With HSEsol, we obtain for In<sub>2</sub>PdNi intermetallic (space group #123) (applied [001]–[100] shear of +6.75%) a calculated band-gap energy of 0.00 eV.
Calculations on F1 O3 S1 Sb1 (space group #11) with PBEsol yield a calculated band-gap energy of 3.41 eV.
With HSE06, we obtain for WAl<sub>4</sub> intermetallic (space group #87) a calculated band-gap energy of 0.00 eV.
Calculations on Al2PAs (space group P3m1) (+2.4% biaxial strain in the (0001) plane) with r2SCANh yield a calculated band-gap energy of 2.49 eV.
Calculations on zirconium tin germanide (Zr<sub>4</sub>SnGe) (space group #74) with HSE06 yield a calculated band-gap energy of 0.00 eV.
Calculations on BaSr<sub>2</sub>Mg intermetallic (space group #99) with MS2 yield a calculated band-gap energy of 0.00 eV.
Calculations on NaCl-type magnesium selenide ((001) in-plane biaxial strain of -1%) with HSE06 yield a calculated band-gap energy of 2.60 eV. When unstrained MgSe (zinc blende, F-43m) is measured, the band gap is 4.05 eV (300 K).
With optB86b-vdW, we obtain for As3 Ga7 N1 P3 (space group #160) a calculated band-gap energy of 0.00 eV.
With HSE06, we obtain for Au2 Mg1 S4 Si1 (space group #31) a calculated band-gap energy of 2.78 eV.
With HSE06, we obtain for B1 Cl2 Cs1 O3 Zn2 (space group #155) a calculated band-gap energy of 5.57 eV.
Calculations on As3 B2 Ga1 (space group #156) with r2SCAN yield a calculated band-gap energy of 0.43 eV.
Calculations on YScV2O8 (space group I-4) with HSEsol yield a calculated band-gap energy of 3.96 eV.